Simulation summary

At the r2SCAN level, trigonal RhHgAgF₆ (P3̄1c) shows a F 2p electron count per atom (filled states) of 5.6 and a fluorine 2p band centre (filled states only, valence band top at zero) of -4.65 eV.
At the r2SCAN level, hexagonal Zn₂Ni₆Fe (P6̄2m) shows a Fe 3d electron count per atom (filled states) of 6.6, a normalized first moment of the occupied Fe 3d projected density of states about E_F of -3.38 eV, a Ni 3d electron count per atom (filled states) of 8.9, a normalized first moment of the occupied Ni 3d projected density of states about E_F of -1.90 eV, a Zn 3d electron count per atom (filled states) of 10 and a normalized first moment of the occupied Zn 3d projected density of states about E_F of -7.49 eV.
According to r2SCAN+rVV10, orthorhombic Sn₂AgBaS₄ (Cmcm) has a Sn 5p electron count per atom (filled states) of 1.7, a S 3p electron count per atom (filled states) of 4.9 and a normalized first moment of the occupied S 3p projected density of states about E_F of -3.06 eV.
According to r2SCAN, rhombohedral Al₈ZrLa₃ (R3m) has a La 5d electron count per atom (filled states) of 2.5, a normalized first moment of the occupied La 5d projected density of states about E_F of -2.12 eV, a La 4f electron count per atom (filled states) of 0.2, a normalized first moment of the occupied La 4f projected density of states about E_F of -1.40 eV, a Zr 4d electron count per atom (filled states) of 3.0 and a normalized first moment of the occupied Zr 4d projected density of states about E_F of -1.51 eV.